| formula | space group | case | method | intraband plasma energy ħω_p [eV] |
|---|---|---|---|---|
| BaNi$_4$P$_4$Sr | P4/mmm, No. 123 | - | r2SCAN, from the optical spectrum | 4.82 |
| NSnZr$_2$ | P6$_3$/mmc, No. 194 | wavelength: 633, thickness: 10 | r2SCAN+rVV10, from the optical spectrum | 5.42 |